Simulation summary

clean (11-20) surface of the 4H polytype of SiC, C atom (bonded to H and 2 C, and to Si of the surface; one of 2 alike) of intact adsorbed aniline, adsorbed at an areal density of 0.93/nm²; HSE06 ΔSCF on r²SCAN+rVV10 geometries (remark: not checked against measurements); core-electron binding-energy shift of C 1s relative to C bonded to H and 2 C in aniline vapour, averaged over 2 such atoms -0.36 eV
reaction Si(SiH₃)₃-SiH₃ + OH⁻ (Si-Si cleavage, aqueous, Si cluster model), 3 additional explicit water molecules, 1 M etchant, associative mechanism; LC-ωPBE-D3(BJ)/SMD//B3LYP-D4 (remark: this method missed its lab check; no saddle was found, so a constrained structure stands in for it; in ωB97M-V/SMD it lies below a neighboring minimum, so is no barrier from that side); free energy of the second transition state (Si–Si bond breaking) with respect to the isolated reactants at 25 °C 60.1 kJ/mol
bare monoclinic WO3(001), ordered monolayer of the phosphonic acid C6H6F9O3P (R-PO(OH)2 → RPO3H* + H*, R = 1H,1H,2H,2H-perfluorohexyl, H* on a surface anion), 3.69 molecules per nm², 2 per cell; rev-vdW-DF2 (remark: this kind of calculation missed its lab check; such tilts were far too large; protons moved, so the layer isn't quite the equation's product); mean θ_tilt (tail axis to surface normal) 20 deg
β-Ga₂O₃ (010), clean surface, reaction Ga* + iPrOH(g) → Ga(OiPr)* + H* (on O) at a top Ga atom (originally bonded to 3 O), 1.37 nm² slab cell; rev-vdW-DF2//r²SCAN+rVV10 (remark: not checked against measurements; a state may be metastable; the surface is metastable, as it has a lower form); reaction energy of ligand uptake -2.90 eV